First-principles data

* HgRbCs2F5 (Immm, #71): r2SCAN meta-GGA electron m* (∥ a) 0.61 m_e, electron effective mass me* along the c direction 0.67 m_e, effective mass of electrons along the crystallographic b axis 0.85 m_e
* TiAg8S6 (Pmn2_1, #31): r2SCAN meta-GGA electron m* (∥ a) 0.35 m_e, effective mass of electrons along the crystallographic b axis 0.36 m_e, electron effective mass me* along the c direction 0.38 m_e
* LiScIn4S8 (R3m): r2SCAN meta-GGA effective mass of conduction electrons within the a–b plane 0.20 m_e, electron effective mass me* along the c direction 0.17 m_e
* ThCs4O4 (C2/m, #12): r2SCAN+rVV10 effective mass of electrons along the crystallographic b axis 0.63 m_e, electron effective mass at 5° from c* 0.65 m_e, electron effective mass me* at 5° from a 0.82 m_e
* C4H10CaN8O6 (P-1, #2): r2SCAN+rVV10 effective mass of electrons at an angle of 3° to the crystallographic b axis 14 m_e, mn* at 5° to the bc-plane normal 47 m_e
* TiRb3Cl4F2 (I4/mmm, #139): r2SCAN+U+rVV10 effective mass of conduction electrons within the a–b plane 19 m_e, electron effective mass me* along the c direction 13 m_e
* VTlBr2F (P4/mmm, #123): r2SCAN+U+rVV10 effective mass of conduction electrons within the a–b plane 0.30 m_e, electron effective mass me* along the c direction 0.21 m_e
* AgCuRb4As2 (C2/m, #12): r2SCAN+rVV10 electron effective mass in a direction tilted 12 degrees from the c axis 0.28 m_e, effective mass of electrons along the crystallographic b axis 0.54 m_e, mn* at 12° to the bc-plane normal 0.65 m_e
* tetragonal MoBaO4: r2SCAN meta-GGA effective mass of conduction electrons within the a–b plane 2.3 m_e, electron effective mass me* along the c direction 23 m_e
* Cm6TeO12 (R-3, #148): r2SCAN meta-GGA effective mass of conduction electrons within the a–b plane 0.59 m_e, electron effective mass me* along the c direction 0.62 m_e
* W3Bi17O34 (P1, #1): r2SCAN+U mn* at 11° to the bc-plane normal 2.6 m_e, electron effective mass along an axis tilted 12 degrees from [011] 4.7 m_e, electron effective mass along an axis tilted 12 degrees from [01−1] 17 m_e
* CdNaKO2 (C2/m, #12): r2SCAN meta-GGA effective mass of electrons along the crystallographic b axis 0.33 m_e, mn* at 2° to the bc-plane normal 0.40 m_e, electron effective mass in a direction tilted 2 degrees from the c axis 0.53 m_e
* Tl6SeS2 (P31m, #157): r2SCAN+rVV10 effective mass of conduction electrons within the a–b plane 0.47 m_e, electron effective mass me* along the c direction 0.62 m_e
* NpIn2ScO8 (Cmmm, #65): r2SCAN meta-GGA effective mass of electrons along the crystallographic b axis 26 m_e
* Au2ZnF8 (P2_1/c, #14): r2SCAN meta-GGA mn* at 30° to the bc-plane normal 0.83 m_e, electron effective mass in a direction tilted 30 degrees from the c axis 1.7 m_e, effective mass of electrons along the crystallographic b axis 38 m_e
* VSr2F7 (P2_1/c, #14): r2SCAN+U effective mass of electrons along the crystallographic b axis 23 m_e, electron effective mass at 6° from c* 40 m_e